{"formula": "ordered In0.25Al0.75P", "sg": "P3m1, no. 156", "case": "+3% biaxial strain in the (11-20) plane", "xc": "DFT-LDA", "computed band gap [eV]": 1.04}
{"formula": "AsSbCl3I3", "sg": "P3, no. 143", "xc": "HSE06@PBE", "computed band gap [eV]": 3.25}
{"formula": "Ru2CoPtAl4", "sg": "P4/mmm, no. 123", "xc": "r2SCAN+rVV10", "computed band gap [eV]": 0.00}
{"formula": "Nb2MoReS8", "sg": "Pmm2, no. 25", "case": "+1.6% uniaxial strain along [100], other dimensions held", "xc": "GFN1-xTB (tight binding)", "computed band gap [eV]": 0.00}